Simulation summary

## ordered Zr<sub>2</sub>As<sub>0.75</sub>P<sub>0.25</sub> (space group I4mm)
DFT (PBEsol) results
formation energy: -0.99 eV per atom

## spinel MgTi<sub>2</sub>O<sub>4</sub>, +3% biaxial strain in (110), no Poisson relaxation
PET-OMat-S (machine-learned potential) results
remark: without LO-TO splitting
highest zone-center phonon frequency: 572 cm⁻¹

## SrCoGa intermetallic (space group P4/nmm)
DFT (PBEsol) results
density of states within about 0.2 eV of the Fermi level: 0.437 states/eV per atom
shear modulus (Hill average): 25.60 GPa
Young's modulus (Hill average): 61.60 GPa
elastic constant C11: 119.0 GPa
elastic constant C12: 28.18 GPa
elastic constant C13: 20.42 GPa

## ScPd<sub>2</sub>Ga<sub>2</sub> intermetallic (space group P-3m1)
DFT (r2SCAN) results
formation energy: -0.74 eV per atom